DFT results

When In4GaAsBi4 (Imm2) is calculated with PBEsol, the enthalpy of formation is 0.03 eV per atom.

We ran LDA on AuYTe2 (R3m) (with the lattice vectors of AgYTe2) and found that its electronic DOS in a window of about ±0.2 eV centered on the Fermi energy is 0.391 states/eV per atom and its mean Fermi velocity ⟨vF⟩ is 1.551 10⁵ m/s.

When Cu2CdSnSSe3 (Cm) (+3% uniaxial strain along [010]) is calculated with r2SCAN, the mean atomic volume is 23.9 Å3/atom.

When MgLa2Y (P4mm) (ε_biax = +0.8% in the (001) plane) is calculated with MACE-MPA-0 (machine-learned potential), the E(ε) − E(0) is 0.329 meV atom⁻¹ and the mean in-plane stress σ∥ (positive = tensile) is 0.209 GPa.